ωB97M(2) with measured sublimation enthalpies run on the reaction Ru(tmm)(CO)3(g) + 2 N2H4(g) → Ru(s) + 2 C2H4(g) + 3 CO(g) + 3 H2(g) + 2 N2(g), tmm: trimethylenemethane (remark: the same calculation in ωB97M-V missed its lab check) finished: reaction enthalpy at 298 K = 0.25 eV
HSE06 run on rhombohedral YOF, Ta replacing Y (Ta(Y)) finished: distance from the Ta atom to its nearest neighbour, O (charge -2) = 2.01 Å, displacement of the Ta atom from the lattice site (charge -2) = 0.99 Å, distance from the Ta atom to its nearest neighbour, O (charge -3) = 1.96 Å, displacement of the Ta atom from the lattice site (charge -3) = 0.72 Å
r2SCAN + T-matrix and Boltzmann transport run on ZnInGaO4 [No. 160], oxygen monovacancy (V_O), ordered model, (1 Ga + 3 In)-coordinated O site, charge +2, no free-carrier scattering, 1e20 defects/cm³ (remark: this method missed its lab check on dopants that give free carriers; the defect's scattering is probably a little low; the real, disordered material conducts heat much less well; a lower structure may have been missed; this charge state may not be the stable one) finished: mean phonon-defect scattering rate (0.5 THz) = 0.023 ns⁻¹, mean phonon-defect scattering rate (1 THz) = 0.40 ns⁻¹, mean phonon-defect scattering rate (1.5 THz) = 2.2 ns⁻¹, mean phonon-defect scattering rate (2 THz) = 13 ns⁻¹, mean phonon-defect scattering rate (3 THz) = 55 ns⁻¹, mean phonon-defect scattering rate (4 THz) = 84 ns⁻¹
r2SCAN + SOC run on ScCu4Sn [F-43m], r2SCAN structure (remark: the lattice has imaginary phonons at 295 K in one or more functionals) finished: mean Fermi velocity = 4.11 ×10⁵ m/s
r2SCAN+rVV10 run on amorphous SiC:H with a hydrogen content of 42 at.% (simulation cell Si40C44H60), one Ne atom, at one cell's lowest site, centred 2.37 Å from the nearest atom of the undisturbed glass, closest contact Ne to H 2.42 Å (remark: not checked against measurements; the glass is a bond-switching model) finished: solution energy (from the free gas, negative if bound) = -0.13 eV, zero-point correction to the solution energy = 0.02 eV
r2SCAN on HSE06 geometries run on 4H-SiC [P63mc], interstitial W, 4H polytype, charge +3, spin 1/2, about Cs symmetry, nucleus: C with 3 Si at 1.87 to 1.97 Å and 1 W at 1.98 Å, 1.98 Å from the atom with the most spin finished: net spin on the atom (in its Voronoi cell) = 0.119 electrons
detailed balance with unit sticking on RPBE//rev-vdW-DF2 run on adsorbed SiCl4 on Si/Ti-terminated Ti5Si3(0001) (remark: the same calculation in rev-vdW-DF2 missed its lab check on binding energies; its magnetic state may differ from rev-vdW-DF2's; the program warned about an electronic state; some starts fell apart, so it may be short-lived) finished: log10 of the desorption rate constant in s⁻¹ (200 °C) = 6.8, log10 of the desorption rate constant in s⁻¹ (300 °C) = 8.4, log10 of the desorption rate constant in s⁻¹ (400 °C) = 9.4
r2SCAN run on beta-Si3N4, Nb replacing Si (Nb(Si)), net spin 1 μB at charge -2 and 0 μB at charge -3 (remark: one charge is never the lowest (negative U); one charge would lose its carrier to a band; such values missed their lab check) finished: relaxation energy (charge -2, from the geometry of charge -3) = 1.84 eV, relaxation energy (charge -3, from the geometry of charge -2) = 0.94 eV
ωB97M-V/C-PCM//B3LYP-D4 run on Si-O hydrolysis step in acidic wet etching of SiO2 (modeled by the Si(OH)2F-OSiH3 cluster) with aqueous H3O⁺, 6 further explicit waters, etchant at 1 mol/L, associative path (remark: this method missed its lab check; in ωB97M-V/SMD it lies below a neighboring minimum, so is no barrier from that side; probably too high, as the hydronium must stay beside the bond) finished: Gibbs energy of the second transition state relative to the separated reactants (H transfer, 25 °C) = 76.8 kJ/mol, Gibbs energy of the third transition state relative to the separated reactants (2 H transfers, 25 °C) = 78.3 kJ/mol
LAK on r2SCAN geometries run on amorphous Ga2O3, Ga atom (neighbours O at 1.88, 1.89, 1.90, 2.01 and 2.09 Å; nearest metal Ga at 2.80 Å; 4.26 Å from the defect) at an O vacancy (charge +1; the missing O was bonded to 2 Ga; nearest metals Ga at 1.8 Å, Ga at 1.9 Å, Ga at 2.6 Å, Ga at 3.6 Å and Ga at 3.6 Å) (remark: a learned potential made the glass; the structure isn't a minimum in HSE06; this form is never the stable one in HSE06) finished: net s spin on the atom (in its PAW sphere) = 0.001 electrons, net p spin on the atom (in its PAW sphere) = 0.002 electrons, net d spin on the atom (in its PAW sphere) = 0.001 electrons
r2SCAN run on WSi2 [No. 139], substrate-free layer, 0.68 nm thick, parallel to the (110) plane, 3 atomic layers, with 5.6 Cl atoms/nm² adsorbed in an ordered layer on the top face (remark: not checked against measurements; magnetic here, unlike the bulk, perhaps spuriously) finished: adsorption energy per Cl atom (against ½ Cl2, negative if bound, without zero-point energy) = -2.20 eV
PBEsol on HSE06 geometries run on diamond cubic Si [Fd-3m], interstitial Hf, charge +1, spin 3/2, about Td symmetry, nucleus: Si with 4 Si at 2.34 to 2.46 Å and 1 Hf at 2.80 Å, 2.8 Å from the atom with the most spin, mean of 6 alike finished: net spin on the atom (in its Voronoi cell) = 0.124 electrons
PBEsol on r2SCAN+rVV10 geometries run on a free-standing (110) film of 8 cation layers cut from polar orthorhombic (Pca21) HfO2, polar axis c, with 2 H2O taken up on each face per 36 Å² cell (remark: not checked against measurements) finished: energy relative to the bulk monoclinic (P21/c) phase and free H2O at 0 K = 81.5 meV per cation, energy of the crystal that it was cut from relative to the bulk monoclinic (P21/c) phase = 60.0 meV per cation
B2GP-PLYP-D3(BJ)//ωB97X-D3(BJ) run on gas-phase dissociative electron attachment e⁻ + toluene → C7H7⁻ (SMILES Cc1[c]cccc1) + H (remark: not checked against measurements) finished: thermochemical threshold energy at 0 K = 3.69 eV
PBEsol on HSE06 geometries run on α-quartz SiO2 [P3221], Nb on Si's site, charge -1, spin 1, about C2 symmetry, nucleus: Si with 4 O at 1.58 to 1.63 Å, 3.2 Å from the atom with the most spin, mean of 2 alike finished: net spin on the atom (in its Voronoi cell) = 0.010 electrons
r2SCAN on r2SCAN+rVV10 geometries run on a-C:H (36 at.% H, C96H54), one CH4 molecule, at one cell's bottleneck, centred 1.65 Å from the nearest atom of the undisturbed glass, closest contact H to H 1.74 Å (remark: not checked against measurements; the glass is a bond-switching model) finished: barrier to permeation (highest point of the easiest path through the glass, relative to the free gas) = 2.44 eV, barrier to diffusion (highest point of the easiest path through the glass, relative to the lowest site) = 2.57 eV
r2SCAN on HSE06 geometries run on ordered Hf0.5Zr0.5O2 [No. 7], H interstitial defect adjacent to an O vacancy defect (H(i)–Vac(O)), polar orthorhombic phase, Hf and Zr in alternate (001) planes, charge -2, spin 1/2, on the O site with 1 Hf and 2 Zr at a mean 2.11 Å, about C1 symmetry, nucleus: O with 1 Hf at 2.09 Å and 2 Zr at 2.10 to 2.13 Å, 3.59 Å from the atom with the most spin finished: quadrupole coupling eQVzz/h of ¹⁷O = 1.58 MHz, net spin on the atom (in its Voronoi cell) = 0.040 electrons
scalar-relativistic r2SCAN run on isolated neutral Kr–Ba atom pair, lowest electronic state found, classical scattering by the repulsive part of the potential, by centre-of-mass energy (remark: not checked against measurements) finished: momentum-transfer cross section (at 100 eV) = 6.03 Å², momentum-transfer cross section (at 300 eV) = 3.56 Å², momentum-transfer cross section (at 1000 eV) = 1.87 Å², momentum-transfer cross section (at 3000 eV) = 0.981 Å²
ωB97M-V without VV10//ωB97X-D3(BJ) run on gaseous In(OH)3, name: trihydroxoindium finished: dipole moment = 0.01 D
optB88-vdW//rev-vdW-DF2 run on decomposition IrCl(CO)2* → Ir(CO)2* + Cl* over Si-terminated IrSi(011), indexed with b < a < c (remark: the same calculation in rev-vdW-DF2 missed its lab check) finished: activation barrier from the adsorbed reactant = 0.63 eV
B2GP-PLYP-D3(BJ)//ωB97X-D3(BJ) run on the gas-phase dissociative ionization e⁻ + GaFBr → GaBr⁺ + F + 2 e⁻ (remark: not checked against measurements) finished: thermochemical threshold energy at 0 K = 12.68 eV
PBEsol run on Mo [No. 229], interstitial sulfur atom at the 1/2⟨111⟩ screw dislocation, Burgers vector 1/2⟨111⟩, line along ⟨111⟩, one defect per 8.1 Å of line (remark: the same calculation in r2SCAN missed its lab check in other metals) finished: binding energy to the dislocation (positive if they attract) = 3.64 eV
PBE0-D3(BJ)/SMD//B3LYP-D4 run on SiF2(SiH3)2 + H2O → SiF2(OH)(SiH3) + SiH4 (in water), undissociated molecules at 1 mol/L in pure water, no explicit solvent (remark: checked against only a few measurements) finished: Gibbs energy of reaction at 25 °C = -112.8 kJ/mol
B2GP-PLYP-D3(BJ)//ωB97X-D3(BJ) run on gas-phase dissociative electron attachment e⁻ + ZnCl(NEtMe) → Zn(NEtMe)⁻ + Cl (remark: not checked against measurements) finished: thermochemical threshold energy at 0 K = 3.26 eV